| Compound | Symmetry | Theory | Result |
|---|---|---|---|
| monoclinic Zn3Pt2MgLa2 | Cm | DFT-r2SCAN | unscreened Drude ħω_p 3.50 eV; lowest unscreened intraband plasma energy over electric-field directions 2.56 eV; lowest plasmon energy ħω_pl 12.57 eV; solar absorptance of an opaque sample 42 %; daylight transmission at 10 nm thickness 23 %; hyperbolic bandwidth 0.00 eV |
| tetragonal Al3V5 | I4/mmm | DFT-r2SCAN | unscreened Drude ħω_p 3.26 eV; lowest unscreened intraband plasma energy over electric-field directions 3.12 eV; lowest plasmon energy ħω_pl 18.46 eV; solar absorptance of an opaque sample 41 %; daylight transmission at 10 nm thickness 19 %; hyperbolic bandwidth 0.00 eV |
| Rh2PtSn4 | C2/m | DFT-r2SCAN | unscreened Drude ħω_p 4.38 eV; lowest unscreened intraband plasma energy over electric-field directions 3.24 eV; lowest plasmon energy ħω_pl 15.78 eV; plasmonic figure of merit −ε′/ε″ at 633 nm 0.04; solar absorptance of an opaque sample 43 %; daylight transmission at 10 nm thickness 25 % |
| orthorhombic PdIr5Y6 | Immm | DFT-r2SCAN | unscreened Drude ħω_p 4.47 eV; lowest unscreened intraband plasma energy over electric-field directions 3.48 eV; lowest plasmon energy ħω_pl 10.98 eV; plasmonic figure of merit −ε′/ε″ at 633 nm 0.75; solar absorptance of an opaque sample 37 %; daylight transmission at 10 nm thickness 45 % |